Computed values

## Sb1 Sr1 Th1 (P4/nmm, tetragonal)
r²SCAN+rVV10 results
density: 7.14 g/cm³
energy above competing phases: 103 meV/atom
cohesive energy: 4.54 eV/atom
states at Fermi level: 0.68 per eV per atom

## Hf2 Pd1 Tc1 (Fm-3m, cubic)
r²SCAN+rVV10 results
formation energy: -0.63 eV per atom

## Po6 Si1 Zn4 (C222, orthorhombic)
r²SCAN+rVV10 results
volume: 31.9 Å³ per atom

## Ba2RhTaO6 (Fm-3m)
HSE06 results
bulk modulus in HSE06: 182 GPa
shear modulus in HSE06: 107 GPa
Young's modulus in HSE06: 267 GPa

## Cu1 Sc1 Sr1 Te3 (Cmcm, orthorhombic)
r²SCAN+rVV10 results
energy of the cheapest swap of two unlike atoms: 1.85 eV

## Si: the Si(001) surface with 1 F added and 3 Si removed, structure cd9e57
PBEsol results
energy from the start: -0.89 eV

## Ir1 Sn1 Zn1 (F-43m, cubic)
r²SCAN results
formation energy: -0.23 eV per atom

## α-Ta5Si3
r²SCAN results
magnetic moment: 0.00 μB per atom

## RbZr4N5 (R-3m)
r²SCAN+rVV10 results
density: 6.36 g/cm³
energy above competing phases: -3 meV/atom
cohesive energy: 6.62 eV/atom
states at Fermi level: 0.17 per eV per atom

## B1 Nb1 Ru1 (Pmma, orthorhombic)
r²SCAN results
magnetic moment: 0.00 μB per atom

## HF with trifluoroacetic acid, 280 °C, 15000 Pa
PBE-D3 results
remark: the pressure is the additive's, beside 1,000 Pa of HF
helper's share of the nitride's rate: 0.86
helper's saddle energy on oxide: 0.03 eV
log10 of the nitride's etch rate in nm/min: 0.50
log10 of the selectivity for nitride: 3.49

## Ce1 O1 Se1 (P4/nmm, tetragonal)
r²SCAN results
magnetic moment: 0.00 μB per atom